HSE06 (partly with r²SCAN force constants) + T-matrix and Boltzmann transport gives a Co-on-Al substitution in alpha-Al2O3 in R-3c (charge -1, 3 unpaired electrons, no free-carrier scattering, 1e20 defects/cm³) (remark: the same calculation in r2SCAN missed its lab check on dopants that give free carriers; leaves out scattering by the defect's spin or reorientation) a mean phonon-defect scattering rate from the mass change alone (2 THz) of 0.12 ns⁻¹, a mean phonon-defect scattering rate from the mass change alone (3 THz) of 0.73 ns⁻¹, a mean phonon-defect scattering rate from the mass change alone (4 THz) of 3.3 ns⁻¹, a mean phonon-defect scattering rate from the mass change alone (6 THz) of 58 ns⁻¹, a mean phonon-defect scattering rate from the mass change alone (8 THz) of 76 ns⁻¹ and a mean phonon-defect scattering rate from the mass change alone (12 THz) of 34 ns⁻¹.

HSE06 (partly with r²SCAN force constants) + T-matrix and Boltzmann transport gives a Rh-on-C substitution in 3C-SiC (charge +1, no free-carrier scattering, 1e20 defects/cm³) (remark: the same calculation in r2SCAN missed its lab check on dopants that give free carriers; from a small supercell, whose images affect the defect strongly) a mean phonon-defect scattering rate from the mass change alone (2 THz) of 0.86 ns⁻¹, a mean phonon-defect scattering rate from the mass change alone (3 THz) of 6.5 ns⁻¹, a mean phonon-defect scattering rate from the mass change alone (4 THz) of 42 ns⁻¹, a mean phonon-defect scattering rate from the mass change alone (6 THz) of 350 ns⁻¹, a mean phonon-defect scattering rate from the mass change alone (8 THz) of 91 ns⁻¹ and a mean phonon-defect scattering rate from the mass change alone (12 THz) of 69 ns⁻¹.

r²SCAN + T-matrix and Boltzmann transport gives an Ag-on-Mg substitution in rock-salt MgO (charge -1, no free-carrier scattering, 1e20 defects/cm³) (remark: this method missed its lab check on dopants that give free carriers) a mean phonon-defect scattering rate from the mass change alone (2 THz) of 1.6 ns⁻¹, a mean phonon-defect scattering rate from the mass change alone (3 THz) of 18 ns⁻¹, a mean phonon-defect scattering rate from the mass change alone (4 THz) of 240 ns⁻¹, a mean phonon-defect scattering rate from the mass change alone (6 THz) of 81 ns⁻¹, a mean phonon-defect scattering rate from the mass change alone (8 THz) of 30 ns⁻¹ and a mean phonon-defect scattering rate from the mass change alone (12 THz) of 21 ns⁻¹.

r²SCAN + T-matrix and Boltzmann transport predicts that a Ti-on-Hf substitution in monoclinic HfO2 in P21/c (neutral, 1e20 defects/cm³) (remark: this method missed its lab check; the host's anharmonic force constants fit less well than usual) has a mean phonon-defect scattering rate from the mass change alone (1.5 THz) of 0.56 ns⁻¹, a mean phonon-defect scattering rate from the mass change alone (2 THz) of 1.8 ns⁻¹, a mean phonon-defect scattering rate from the mass change alone (3 THz) of 11 ns⁻¹, a mean phonon-defect scattering rate from the mass change alone (4 THz) of 35 ns⁻¹, a mean phonon-defect scattering rate from the mass change alone (6 THz) of 49 ns⁻¹ and a mean phonon-defect scattering rate from the mass change alone (8 THz) of 27 ns⁻¹.

HSE06 (partly with r²SCAN force constants) + T-matrix and Boltzmann transport gives a Cu-on-Ga substitution in zinc-blende GaAs in F-43m (charge -2, no free-carrier scattering, 1e20 defects/cm³) (remark: the same calculation in r2SCAN missed its lab check on dopants that give free carriers; the change in the bonds probably reaches beyond the atoms calculated) a mean phonon-defect scattering rate from the mass change alone (0.5 THz) of 8.2e-05 ns⁻¹, a mean phonon-defect scattering rate from the mass change alone (1 THz) of 0.0016 ns⁻¹, a mean phonon-defect scattering rate from the mass change alone (1.5 THz) of 0.012 ns⁻¹, a mean phonon-defect scattering rate from the mass change alone (2 THz) of 0.095 ns⁻¹, a mean phonon-defect scattering rate from the mass change alone (3 THz) of 0.39 ns⁻¹ and a mean phonon-defect scattering rate from the mass change alone (4 THz) of 0.057 ns⁻¹.

PBEsol (partly with r²SCAN force constants) + T-matrix and Boltzmann transport gives a vanadium-on-Al substitution in zinc-blende AlAs in F-43m (neutral, 2 unpaired electrons, 1e20 defects/cm³) (remark: the same calculation in r2SCAN missed its lab check; leaves out scattering by the defect's spin or reorientation) a mean phonon-defect scattering rate from the mass change alone (0.5 THz) of 0.0021 ns⁻¹, a mean phonon-defect scattering rate from the mass change alone (1 THz) of 0.041 ns⁻¹, a mean phonon-defect scattering rate from the mass change alone (1.5 THz) of 0.31 ns⁻¹, a mean phonon-defect scattering rate from the mass change alone (2 THz) of 2.4 ns⁻¹, a mean phonon-defect scattering rate from the mass change alone (3 THz) of 7.0 ns⁻¹ and a mean phonon-defect scattering rate from the mass change alone (4 THz) of 5.4 ns⁻¹.

PBEsol (partly with r²SCAN force constants) + T-matrix and Boltzmann transport predicts that a P-on-Ga substitution in α-Ga2O3 (neutral, 1e20 defects/cm³) (remark: the same calculation in r2SCAN missed its lab check) has a mean phonon-defect scattering rate from the mass change alone (1.5 THz) of 0.082 ns⁻¹, a mean phonon-defect scattering rate from the mass change alone (2 THz) of 0.27 ns⁻¹, a mean phonon-defect scattering rate from the mass change alone (3 THz) of 1.6 ns⁻¹, a mean phonon-defect scattering rate from the mass change alone (4 THz) of 8.4 ns⁻¹, a mean phonon-defect scattering rate from the mass change alone (6 THz) of 29 ns⁻¹ and a mean phonon-defect scattering rate from the mass change alone (8 THz) of 36 ns⁻¹.

r²SCAN + T-matrix and Boltzmann transport gives a H-on-N substitution in wurtzite AlN (charge -2, H relaxed off the site, like an interstitial beside a vacancy, no free-carrier scattering, 1e20 defects/cm³) (remark: this method missed its lab check on dopants that give free carriers; its structure depends on the supercell's size) a mean phonon-defect scattering rate from the mass change alone (2 THz) of 0.024 ns⁻¹, a mean phonon-defect scattering rate from the mass change alone (3 THz) of 0.12 ns⁻¹, a mean phonon-defect scattering rate from the mass change alone (4 THz) of 0.35 ns⁻¹, a mean phonon-defect scattering rate from the mass change alone (6 THz) of 1.6 ns⁻¹, a mean phonon-defect scattering rate from the mass change alone (8 THz) of 7.4 ns⁻¹ and a mean phonon-defect scattering rate from the mass change alone (12 THz) of 6.0 ns⁻¹.

r²SCAN + T-matrix and Boltzmann transport predicts that C on O's site in bixbyite In2O3 in Ia-3 (charge -1, 1 unpaired electron, no free-carrier scattering, 1e20 defects/cm³) (remark: this method missed its lab check on dopants that give free carriers; leaves out scattering by the defect's spin or reorientation; the change in the bonds probably reaches beyond the atoms calculated) has a mean phonon-defect scattering rate from the mass change alone (0.5 THz) of 1.9e-05 ns⁻¹, a mean phonon-defect scattering rate from the mass change alone (1 THz) of 0.00028 ns⁻¹, a mean phonon-defect scattering rate from the mass change alone (1.5 THz) of 0.0014 ns⁻¹, a mean phonon-defect scattering rate from the mass change alone (2 THz) of 0.0041 ns⁻¹, a mean phonon-defect scattering rate from the mass change alone (3 THz) of 0.015 ns⁻¹ and a mean phonon-defect scattering rate from the mass change alone (4 THz) of 0.018 ns⁻¹.

HSE06 (partly with r²SCAN force constants) + T-matrix and Boltzmann transport gives a vanadium-on-Zn substitution in wurtzite ZnO (charge +3, no free-carrier scattering, 1e20 defects/cm³) (remark: the same calculation in r2SCAN missed its lab check on dopants that give free carriers) a mean phonon-defect scattering rate from the mass change alone (1.5 THz) of 0.040 ns⁻¹, a mean phonon-defect scattering rate from the mass change alone (2 THz) of 0.13 ns⁻¹, a mean phonon-defect scattering rate from the mass change alone (3 THz) of 1.5 ns⁻¹ and a mean phonon-defect scattering rate from the mass change alone (4 THz) of 4.0 ns⁻¹.

HSE06 (partly with r²SCAN force constants) + T-matrix and Boltzmann transport gives a Ru-on-Si substitution in zinc-blende GeSi (ordered model, neutral, 1e20 defects/cm³) (remark: the same calculation in r2SCAN missed its lab check; from a small supercell, whose images affect the defect strongly; the real, disordered material conducts heat much less well) a mean phonon-defect scattering rate from the mass change alone (0.5 THz) of 0.0098 ns⁻¹, a mean phonon-defect scattering rate from the mass change alone (1 THz) of 0.19 ns⁻¹, a mean phonon-defect scattering rate from the mass change alone (1.5 THz) of 1.3 ns⁻¹, a mean phonon-defect scattering rate from the mass change alone (2 THz) of 8.7 ns⁻¹, a mean phonon-defect scattering rate from the mass change alone (3 THz) of 44 ns⁻¹ and a mean phonon-defect scattering rate from the mass change alone (4 THz) of 20 ns⁻¹.

HSE06 (partly with r²SCAN force constants) + T-matrix and Boltzmann transport gives a substitutional Cr atom in diamond-cubic Ge (charge -1, 3 unpaired electrons, no free-carrier scattering, 1e20 defects/cm³) (remark: the same calculation in r2SCAN missed its lab check on dopants that give free carriers; leaves out scattering by the defect's spin or reorientation; from a small supercell, whose images affect the defect strongly) a mean phonon-defect scattering rate from the mass change alone (0.5 THz) of 0.00084 ns⁻¹, a mean phonon-defect scattering rate from the mass change alone (1 THz) of 0.015 ns⁻¹, a mean phonon-defect scattering rate from the mass change alone (1.5 THz) of 0.093 ns⁻¹, a mean phonon-defect scattering rate from the mass change alone (2 THz) of 0.68 ns⁻¹, a mean phonon-defect scattering rate from the mass change alone (3 THz) of 3.3 ns⁻¹ and a mean phonon-defect scattering rate from the mass change alone (4 THz) of 2.7 ns⁻¹.

HSE06 (partly with r²SCAN force constants) + T-matrix and Boltzmann transport gives an O-on-P substitution in ZB InP (charge +1, no free-carrier scattering, 1e20 defects/cm³) (remark: the same calculation in r2SCAN missed its lab check on dopants that give free carriers; the change in the bonds probably reaches beyond the atoms calculated) a mean phonon-defect scattering rate from the mass change alone (0.5 THz) of 0.00076 ns⁻¹, a mean phonon-defect scattering rate from the mass change alone (1 THz) of 0.014 ns⁻¹, a mean phonon-defect scattering rate from the mass change alone (1.5 THz) of 0.11 ns⁻¹, a mean phonon-defect scattering rate from the mass change alone (2 THz) of 0.60 ns⁻¹ and a mean phonon-defect scattering rate from the mass change alone (3 THz) of 0.54 ns⁻¹.

PBEsol (partly with r²SCAN force constants) + T-matrix and Boltzmann transport gives I on C's site in C in Fd-3m (charge +1, no free-carrier scattering, 1e20 defects/cm³) (remark: the same calculation in r2SCAN missed its lab check on dopants that give free carriers; from a small supercell, whose images affect the defect strongly; the force constants are rough) a mean phonon-defect scattering rate from the mass change alone (4 THz) of 8.3 ns⁻¹, a mean phonon-defect scattering rate from the mass change alone (6 THz) of 200 ns⁻¹, a mean phonon-defect scattering rate from the mass change alone (8 THz) of 700 ns⁻¹, a mean phonon-defect scattering rate from the mass change alone (12 THz) of 92 ns⁻¹, a mean phonon-defect scattering rate from the mass change alone (16 THz) of 58 ns⁻¹ and a mean phonon-defect scattering rate from the mass change alone (24 THz) of 80 ns⁻¹.

r²SCAN + T-matrix and Boltzmann transport predicts that Zr on Ga's site in wurtzite GaN in P63mc (charge +1, no free-carrier scattering, 1e20 defects/cm³) (remark: this method missed its lab check on dopants that give free carriers) has a mean phonon-defect scattering rate from the mass change alone (1 THz) of 0.0044 ns⁻¹, a mean phonon-defect scattering rate from the mass change alone (1.5 THz) of 0.024 ns⁻¹, a mean phonon-defect scattering rate from the mass change alone (2 THz) of 0.085 ns⁻¹, a mean phonon-defect scattering rate from the mass change alone (3 THz) of 0.64 ns⁻¹, a mean phonon-defect scattering rate from the mass change alone (4 THz) of 4.9 ns⁻¹ and a mean phonon-defect scattering rate from the mass change alone (6 THz) of 8.3 ns⁻¹.

HSE06 (partly with r²SCAN force constants) + T-matrix and Boltzmann transport predicts that Sb on B's site in BN in F-43m (charge +2, no free-carrier scattering, 1e20 defects/cm³) (remark: the same calculation in r2SCAN missed its lab check on dopants that give free carriers; from a small supercell, whose images affect the defect strongly) has a mean phonon-defect scattering rate from the mass change alone (3 THz) of 2.6 ns⁻¹, a mean phonon-defect scattering rate from the mass change alone (4 THz) of 13 ns⁻¹, a mean phonon-defect scattering rate from the mass change alone (6 THz) of 560 ns⁻¹, a mean phonon-defect scattering rate from the mass change alone (8 THz) of 280 ns⁻¹, a mean phonon-defect scattering rate from the mass change alone (12 THz) of 69 ns⁻¹ and a mean phonon-defect scattering rate from the mass change alone (16 THz) of 58 ns⁻¹.

PBEsol (partly with r²SCAN force constants) + T-matrix and Boltzmann transport gives a Se-on-O substitution in ZnInGaO4 in R3m (ordered model, (1 Ga + 3 Zn)-coordinated O site, neutral, 1e20 defects/cm³) (remark: the same calculation in r2SCAN missed its lab check; the real, disordered material conducts heat much less well) a mean phonon-defect scattering rate from the mass change alone (0.5 THz) of 0.0052 ns⁻¹, a mean phonon-defect scattering rate from the mass change alone (1 THz) of 0.091 ns⁻¹, a mean phonon-defect scattering rate from the mass change alone (1.5 THz) of 0.53 ns⁻¹, a mean phonon-defect scattering rate from the mass change alone (2 THz) of 2.7 ns⁻¹, a mean phonon-defect scattering rate from the mass change alone (3 THz) of 20 ns⁻¹ and a mean phonon-defect scattering rate from the mass change alone (4 THz) of 22 ns⁻¹.

r²SCAN + T-matrix and Boltzmann transport gives Li on Si's site in diamond cubic Si in Fd-3m (charge -1, 2 unpaired electrons, no free-carrier scattering, 1e20 defects/cm³) (remark: this method missed its lab check on dopants that give free carriers; leaves out scattering by the defect's spin or reorientation; rough, as its electronic state depends on the k-points; rough, as an atom is too loosely held to be harmonic) a mean phonon-defect scattering rate from the mass change alone (1 THz) of 0.014 ns⁻¹, a mean phonon-defect scattering rate from the mass change alone (1.5 THz) of 0.074 ns⁻¹, a mean phonon-defect scattering rate from the mass change alone (2 THz) of 0.24 ns⁻¹, a mean phonon-defect scattering rate from the mass change alone (3 THz) of 1.5 ns⁻¹, a mean phonon-defect scattering rate from the mass change alone (4 THz) of 8.3 ns⁻¹ and a mean phonon-defect scattering rate from the mass change alone (6 THz) of 37 ns⁻¹.

r²SCAN + T-matrix and Boltzmann transport predicts that a Mo-on-Ga substitution in zinc-blende GaP in F-43m (charge +1, 2 unpaired electrons, no free-carrier scattering, 1e20 defects/cm³) (remark: this method missed its lab check on dopants that give free carriers; leaves out scattering by the defect's spin or reorientation) has a mean phonon-defect scattering rate from the mass change alone (0.5 THz) of 0.0013 ns⁻¹, a mean phonon-defect scattering rate from the mass change alone (1 THz) of 0.025 ns⁻¹, a mean phonon-defect scattering rate from the mass change alone (1.5 THz) of 0.18 ns⁻¹, a mean phonon-defect scattering rate from the mass change alone (2 THz) of 1.0 ns⁻¹ and a mean phonon-defect scattering rate from the mass change alone (3 THz) of 14 ns⁻¹.

HSE06 (partly with r²SCAN force constants) + T-matrix and Boltzmann transport predicts that a Fe-on-In substitution in zinc-blende InAs in F-43m (neutral, 5 unpaired electrons, 1e20 defects/cm³) (remark: the same calculation in r2SCAN missed its lab check; leaves out scattering by the defect's spin or reorientation) has a mean phonon-defect scattering rate from the mass change alone (0.5 THz) of 0.014 ns⁻¹, a mean phonon-defect scattering rate from the mass change alone (1 THz) of 0.32 ns⁻¹, a mean phonon-defect scattering rate from the mass change alone (1.5 THz) of 3.7 ns⁻¹ and a mean phonon-defect scattering rate from the mass change alone (2 THz) of 22 ns⁻¹.